Computed values

Ba₄Bi₂O (space group I4mm), (100)-oriented surface, slab thickness = 13.0 Å by PBEsol+D3(BJ) (remark: doubtful) -> E_vac − EF 1.72 eV
Ag6InAl (space group R-3), (11-20) surface, 11.5 Å film by DFT (PBEsol) -> E_vac − EF 4.22 eV
WMo₂AlN₄ (space group P3m1), (112̄0)-oriented surface, slab thickness = 7.4 Å by HSE06 hybrid DFT -> E_vac − EF 3.81 eV
YNbSn (space group P4/nmm), (100)-oriented surface, slab thickness = 10.4 Å by HISS -> E_vac − EF 3.84 eV
Fe₄IrAl₅, (110) film, thickness ≈ 8 Å, In substituted for the outermost Al by r2SCAN meta-GGA (remark: doubtful) -> E_vac − EF 4.10 eV
Zr₃S₅Te, P atom occupying a S lattice site (site 1 of 2) in a sheet, 1 out of 20 by DFT (PBEsol) (remark: doubtful) -> E_vac − EF 6.01 eV
CaGaAl2 (space group Pnma), (001) surface, 16.9 Å film by r2SCAN+rVV10 -> E_vac − EF 3.81 eV
Ti₅MoMn₆, (001) film, ≈12-Å-thick layer, film plane {110} in the underlying cubic frame by r2SCAN meta-GGA (remark: doubtful) -> E_vac − EF 4.44 eV
Pd₂Te, (001) film, thickness ≈ 12 Å, Ni substituted for the outermost Pd by SCAN+rVV10 -> E_vac − EF 4.41 eV
SrPtAs (space group P6̄m2), (112̄0)-oriented surface, slab thickness = 4.3 Å by HSEsol -> E_vac − EF 3.81 eV
Ti₃V₂N₄ (space group C2/m), (001)-oriented surface, slab thickness = 12.4 Å by r2SCAN+D3(BJ)-ATM -> E_vac − EF 3.83 eV
VZrCN (space group R3̄m), (112̄0)-oriented surface, slab thickness = 7.7 Å by r2SCAN meta-GGA -> E_vac − EF 3.02 eV
Sc₅As₄Se (space group Immm), (010)-oriented surface, slab thickness = 8.1 Å by DFT (PBEsol) -> E_vac − EF 3.83 eV
Ta₅Mo₂ (space group I4/mmm), (101)-oriented surface, slab thickness = 9.6 Å by HSE06 hybrid DFT -> E_vac − EF 3.79 eV
SrCa₂Cu₉ (space group C2/m), (100)-oriented surface, slab thickness = 8.4 Å by r2SCAN+D3(BJ) -> E_vac − EF 3.25 eV
Ti₂BN (space group Cmcm), (001)-oriented surface, slab thickness = 6.0 Å by DFT (PBEsol) -> E_vac − EF 3.47 eV